(111)-oriented Mn$_{3}$Ir surface (Pm$\bar{3}$m), 8.2 Å thick film / PBEsol+SOC (remark: doubtful) / vacuum work function 5.15 eV